With r2SCAN, we obtain for C at the Σ11 (332)[1-10] symmetric tilt grain boundary in bcc Mo (one solute atom per 0.93 nm²) (remark: not checked against measurements) a free-surface segregation energy from an interstitial site in bulk Mo (negative if bound), solute left where the cleavage finds it of -1.36 eV.

Calculations on C at the coincidence interface of Mo(110) with TiN(001) (one solute atom per 0.84 nm², matched at 12:10 surface cells, rotated by 26.2°, TiN strained by -1.9% and -4.1%) with r2SCAN (remark: not checked against measurements; an idealized interface, with no sites tried inside the TiN; the fracture surfaces are metastable) yield a ΔEFS of an interstitial solute, bulk Mo site to TiN fracture surface (negative if bound) of 0.83 eV.

Calculations on B segregated to the coincidence interface between Mo(110) and Ru(0001) (areal solute density 1/1.05 nm⁻², commensurate 15:16 surface cells, θ = 24.7°, ε(Ru) = 3%, 0.9%) with r2SCAN (remark: not checked against measurements; an idealized interface, with no sites tried inside the Ru) yield an interstitial-solute segregation energy to the Mo fracture surface from bulk molybdenum (negative for favorable segregation) of -1.73 eV.